DFT results

compound	symmetry	functional	formation energy [eV/atom]	lab value
hexagonal BaS	P6₃/mmc, #194	r2SCAN	-2.37	BaS (Fm-3m): formation enthalpy -460 kJ/mol (298 K)